## alpha-Zr in P63/mmc, biaxial ε_∥ = -3%, (10-10) plane
r²SCAN results
D(E) averaged from about 0.2 eV below to about 0.2 eV above E_F: 0.914 states/eV per atom
E_strain: 21.01 meV per atom
mean in-plane stress (negative in compression): -4.789 GPa

## hexagonal WAsBr in P-6m2
rev-vdW-DF2 results
D(E) averaged from about 0.2 eV below to about 0.2 eV above E_F: 0.757 states/eV per atom

## YCo5 in P6/mmm, +2.25% biaxial strain in the (0001) plane, other dimensions held
PBE results
D(E) averaged from about 0.2 eV below to about 0.2 eV above E_F: 1.567 states/eV per atom
DOS spin polarization near E_F: -79.77 %
maximum site-projected spin moment: 1.573 Bohr magnetons
experiment: unstrained YCo5 (CaCu5 type, P6/mmm): ordered moment 1.72 μB (for Co, 3g site, neutron diffraction)

## tetragonal YGaN2 in P4/mmm, at the lattice parameters of YInN2
AM05 results
remark: doubtful
D(E) averaged from about 0.2 eV below to about 0.2 eV above E_F: 0.162 states/eV per atom

## hexagonal NiS in P63/mmc, at the lattice parameters of NiSe
r²SCAN results
remark: doubtful
D(E) averaged from about 0.2 eV below to about 0.2 eV above E_F: 0.801 states/eV per atom

## cubic LuN in Fm-3m
MS2 results
D(E) averaged from about 0.2 eV below to about 0.2 eV above E_F: 0.028 states/eV per atom

## tetragonal LaPd2As2 in I4/mmm, biaxial ε_∥ = +1%, (001) plane
PBE results
D(E) averaged from about 0.2 eV below to about 0.2 eV above E_F: 0.311 states/eV per atom
E_strain: 1.294 meV per atom
mean in-plane stress (negative in compression): 0.983 GPa

## Pd2Ga in P-62m
PBE results
D(E) averaged from about 0.2 eV below to about 0.2 eV above E_F: 0.464 states/eV per atom